Calculated properties

* MgSnO3 (space group P21/m), -0.8% uniaxial strain along [010]: HSE06 (remark: without LO-TO splitting) highest phonon wavenumber at q = 0 (without LO–TO splitting) 733 1/cm